Computed values

Nd3Sb5O12 (space group I-43m) by r2SCAN => mean longitudinal polar phonon 49 meV
La3MgAlSe7 (lanthanum magnesium aluminum selenide) (space group P63) by r2SCAN+rVV10 and r2SCAN => mean longitudinal polar phonon 25 meV